DFT results

Within r2SCAN on HSE06 geometries, the La–Lu complex (La<sub>Hf</sub>–Lu<sub>Hf</sub>) in monoclinic HfO<sub>2</sub> (space group #14) (charge -1, spin 1/2, about C1 symmetry, nucleus: Hf with 7 O at 2.01 to 2.32 Å, 2.07 Å from the atom with the most spin) (remark: this charge is never the stable one; the isotropic part lacks core polarization) is found to have a ¹⁷⁷Hf isotropic hyperfine parameter a<sub>iso</sub> of -21.0 MHz and a ¹⁷⁷Hf anisotropic hyperfine parameter b (A∥ = a + 2b) of -0.95 MHz.